Calculated properties

Formula & Space group & System & Method & Result \\
\hline
ScCl3 & - & sheet & DFT-LDA & electron affinity 4.60 eV \\
MgZn$_5$O$_6$ & P3m1 & (0001) in-plane biaxial strain of +2% & GGA-PBEsol & unit cell dimension a 3.312 angstrom; c lattice constant 15.25 angstrom; ρ 5.127 g/cm³; nearest-neighbor distance averaged over all atoms 1.988 angstrom; minimum distance from O to its nearest neighbors 1.980 angstrom; maximum first-shell bond length around oxygen 1.998 angstrom \\
PtPdSi & P$\bar{6}$2m & (0001) in-plane biaxial strain of -1.5% & GGA-PBE & lowest Γ-point phonon frequency excluding acoustic modes (imaginary reported as negative) 55.52 cm^-1 \\
NbV$_2$In & Ama2 & biaxially strained by +1.5% in the (001) plane, cell otherwise fixed & PET-OMat-S (machine-learned potential) & energy relative to the unstrained structure 6.873 meV per atom; avg. in-plane stress (+ = tension) 4.233 GPa \\